orthorhombic Ca2Si (Pnma), +1.8% shear strain between [100] and [010]
functional: DFT (PBEsol)
mean distance to the nearest neighbour: 2.993 Å
shortest distance from Ca to its first shell of neighbours: 2.947 Å
longest distance from Ca to its first shell of neighbours: 3.235 Å

ZnSnO3 (R-3), on the lattice of ZnGeO3
functional: DFT (PBEsol)
mean distance to the nearest neighbour: 1.931 Å
mean distance from the Sn site to its 6 nearest neighbours: 2.015 Å

TiNbCN (Cm), +1.5% biaxial strain in the (001) plane, other dimensions held
functional: r2SCAN meta-GGA
mean distance to the nearest neighbour: 2.173 Å
shortest distance from Ti to its first shell of neighbours: 2.129 Å
longest distance from Ti to its first shell of neighbours: 2.244 Å

InGaNAs (P3m1), +1% biaxial strain in the (11-20) plane, other dimensions held
functional: r2SCAN meta-GGA
mean distance to the nearest neighbour: 2.148 Å
shortest distance from As to its first shell of neighbours: 2.395 Å
longest distance from As to its first shell of neighbours: 2.672 Å

PbCaTi2O6 (P4/mmm), on the lattice of PbCaZr2O6
functional: r2SCAN meta-GGA
mean distance to the nearest neighbour: 2.217 Å
mean distance from the Ti site to its 6 nearest neighbours: 2.067 Å

SnGeSe2 (Pmc21), -4.5% uniaxial strain along [100], other dimensions held
functional: rVV10
mean distance to the nearest neighbour: 2.644 Å
shortest distance from Se to its first shell of neighbours: 2.591 Å
longest distance from Se to its first shell of neighbours: 2.919 Å

InGa2B2As5 (I-4m2), on the lattice of InGa2B2P5
functional: DFT (PBEsol)
mean distance to the nearest neighbour: 2.181 Å
mean distance from the As site to its first shell of neighbours: 2.190 Å

ZrS2, two-dimensional crystal, +1% uniaxial strain along a shortest lattice vector
functional: r2SCAN meta-GGA
mean distance to the nearest neighbour: 2.567 Å
height between the outermost atoms: 2.859 Å
shortest distance from Zr to its first shell of neighbours: 2.567 Å
longest distance from Zr to its first shell of neighbours: 2.576 Å
transverse strain in the plane: -0.195 %

NiHgO2 (P21/c), on the lattice of PtHgO2
functional: DFT (PBEsol)
mean distance to the nearest neighbour: 1.981 Å
mean distance from the Ni site to its 4 nearest neighbours: 1.929 Å

ZrNbF6 (I4/mmm), on the lattice of ZrVF6
functional: DFT (PBEsol)
mean distance to the nearest neighbour: 2.018 Å
mean distance from the Nb site to its 6 nearest neighbours: 2.017 Å

Cs3Bi2 (C2/c), +1% uniaxial strain along [100], other dimensions held
functional: DFT (PBEsol)
mean distance to the nearest neighbour: 3.507 Å
shortest distance from Bi to its first shell of neighbours: 2.942 Å
longest distance from Bi to its first shell of neighbours: 2.942 Å

HfTiNbN3 (I4mm), +1% uniaxial strain along [110], other dimensions held
functional: DFT (PBEsol)
mean distance to the nearest neighbour: 2.125 Å
shortest distance from N to its first shell of neighbours: 2.093 Å
longest distance from N to its first shell of neighbours: 2.331 Å

orthorhombic tridymite (SiO2) (C2221), +1.5% biaxial strain in the (001) plane, other dimensions held
functional: DFT (PBEsol)
mean distance to the nearest neighbour: 1.615 Å
shortest distance from Si to its first shell of neighbours: 1.610 Å
longest distance from Si to its first shell of neighbours: 1.621 Å

TaWSe4 (P-6m2), +2% uniaxial strain along [11-20], other dimensions held
functional: PBE+D3(BJ)
mean distance to the nearest neighbour: 2.564 Å
shortest distance from Se to its first shell of neighbours: 2.548 Å
longest distance from Se to its first shell of neighbours: 2.592 Å

InGaAlN3 (P3m1), -2.25% biaxial strain in the (0001) plane, other dimensions held
functional: DFT (PBE)
mean distance to the nearest neighbour: 1.944 Å
shortest distance from Ga to its first shell of neighbours: 1.957 Å
longest distance from Ga to its first shell of neighbours: 1.971 Å

AlIn3O6 (Cm), on the lattice of AlGa3O6
functional: DFT (PBEsol)
mean distance to the nearest neighbour: 1.932 Å
mean distance from the In site to its first shell of neighbours: 2.072 Å

Hf3AlC (Pm-3m), on the lattice of Ti3AlC
functional: DFT (PBEsol)
mean distance to the nearest neighbour: 2.243 Å
mean distance from the Hf site to its 2 nearest neighbours: 2.071 Å

Ga2Al3NP4 (Cm), -1.5% biaxial strain in the (100) plane, other dimensions held
functional: DFT (PBEsol)
mean distance to the nearest neighbour: 2.165 Å
shortest distance from N to its first shell of neighbours: 1.907 Å
longest distance from N to its first shell of neighbours: 2.026 Å

CdZnS2 (Ima2), -4.5% biaxial strain in the (100) plane, other dimensions held
functional: r2SCAN meta-GGA
mean distance to the nearest neighbour: 2.318 Å
shortest distance from S to its first shell of neighbours: 2.253 Å
longest distance from S to its first shell of neighbours: 2.467 Å

K2MgHfO4 (C2/m), +2% uniaxial strain along [001], other dimensions held
functional: DFT (PBEsol)
mean distance to the nearest neighbour: 2.249 Å
shortest distance from K to its first shell of neighbours: 2.671 Å
longest distance from K to its first shell of neighbours: 2.730 Å

HfZr2SnO8 (Amm2), +1% biaxial strain in the (010) plane, other dimensions held
functional: DFT (PBE)
mean distance to the nearest neighbour: 2.061 Å
shortest distance from Sn to its first shell of neighbours: 2.050 Å
longest distance from Sn to its first shell of neighbours: 2.096 Å

NbW2ReS8 (Pmm2), -2.4% biaxial strain in the (010) plane, other dimensions held
functional: r²SCAN+D3(BJ)
mean distance to the nearest neighbour: 2.391 Å
shortest distance from W to its first shell of neighbours: 2.390 Å
longest distance from W to its first shell of neighbours: 2.406 Å

InGaN2 (R3m), -3.6% biaxial strain in the (0001) plane, other dimensions held
functional: DFT (PBE)
mean distance to the nearest neighbour: 1.974 Å
shortest distance from Ga to its first shell of neighbours: 1.909 Å
longest distance from Ga to its first shell of neighbours: 1.989 Å

WCrS2Se2 (P3m1), -3% biaxial strain in the (0001) plane, other dimensions held
functional: PBE+D3(BJ)
mean distance to the nearest neighbour: 2.372 Å
shortest distance from Cr to its first shell of neighbours: 2.278 Å
longest distance from Cr to its first shell of neighbours: 2.400 Å

PbMgSe2 (P3m1), on the lattice of PbCdSe2
functional: rev-vdW-DF2
mean distance to the nearest neighbour: 2.739 Å
mean distance from the Mg site to its first shell of neighbours: 2.776 Å

HfNb2N3 (I4/mmm), on the lattice of HfZr2N3
functional: DFT (PBE)
remark: doubtful
mean distance to the nearest neighbour: 2.221 Å

Pd3Sn2Sb2 (Cm), on the lattice of Ni3Sn2Sb2
functional: DFT (PBEsol)
mean distance to the nearest neighbour: 2.570 Å
mean distance from the Pd site to its first shell of neighbours: 2.685 Å

CdSnTe2 (Cmmm), +3% shear strain between [010] and [001]
functional: DFT (PBE)
mean distance to the nearest neighbour: 3.082 Å
shortest distance from Cd to its first shell of neighbours: 3.039 Å
longest distance from Cd to its first shell of neighbours: 3.125 Å

LaGa2 (P6/mmm), +1% biaxial strain in the (0001) plane, other dimensions held
functional: DFT (PBEsol)
mean distance to the nearest neighbour: 2.778 Å
shortest distance from La to its first shell of neighbours: 3.323 Å
longest distance from La to its first shell of neighbours: 3.323 Å

CoPd (R-3m), +1.5% biaxial strain in the (10-10) plane, other dimensions held
functional: DFT (PBEsol)
mean distance to the nearest neighbour: 2.633 Å
shortest distance from Co to its first shell of neighbours: 2.633 Å
longest distance from Co to its first shell of neighbours: 2.687 Å

Hg2SSe (P3m1), on the lattice of Cd2SSe
functional: DFT (PBE)
mean distance to the nearest neighbour: 2.606 Å
mean distance from the Hg site to its 4 nearest neighbours: 2.629 Å

SnO, two-dimensional crystal, +1.2% biaxial strain in its plane
functional: r2SCAN meta-GGA
mean distance to the nearest neighbour: 2.232 Å
height between the outermost atoms: 2.313 Å
shortest distance from O to its first shell of neighbours: 2.232 Å
longest distance from O to its first shell of neighbours: 2.232 Å